DFT results

According to r2SCAN, InGaTe2 (space group P4/mmm) (at 3 GPa) has a ρ × λ parallel to the c axis of 13.15 10⁻¹⁶ Ω m². According to r2SCAN, MgZn5 (space group R32) has a ρ × λ parallel to the c axis of 7.895 10⁻¹⁶ Ω m². According to r2SCAN, Ru2SiGe3 (space group P3m1) has a ρ × λ parallel to the c axis of 25.66 10⁻¹⁶ Ω m². At the r2SCAN level, tetragonal VAgAl$_{2}$ (space group P4/mmm, no. 123) shows a ρ × λ parallel to the c axis of 21.85 10⁻¹⁶ Ω m². At the r2SCAN level, hexagonal TiRhSn (space group P6$_{3}$/mmc, no. 194) shows a ρ × λ parallel to the c axis of 4.975 10⁻¹⁶ Ω m². According to r2SCAN, tetragonal Ti$_{3}$Mo$_{2}$Rh (space group P4/mmm, no. 123) has a ρ × λ parallel to the c axis of 14.51 10⁻¹⁶ Ω m². At the r2SCAN level, SrCuAg (space group P-6m2) shows a ρ × λ parallel to the c axis of 21.73 10⁻¹⁶ Ω m². At the r2SCAN level, TiO (space group P-62m) shows a ρ × λ parallel to the c axis of 58.81 10⁻¹⁶ Ω m². According to PBEsol, tetragonal ScNbSn (space group P4/nmm, no. 129) has a ρ × λ parallel to the c axis of 13.34 10⁻¹⁶ Ω m². At the PBEsol level, tetragonal LaCuZnGe$_{2}$ (space group I$\bar{4}$m2, no. 119) shows a ρ × λ parallel to the c axis of 14.52 10⁻¹⁶ Ω m². According to PBEsol, trigonal SrNi$_{2}$As$_{2}$ (space group P$\bar{3}$m1, no. 164) has a ρ × λ parallel to the c axis of 19.48 10⁻¹⁶ Ω m². At the PBEsol level, BaCaSb (space group P4/nmm) shows a ρ × λ parallel to the c axis of 11.04 10⁻¹⁶ Ω m² and a polycrystalline Poisson's ratio ν (Hill average) of 0.388.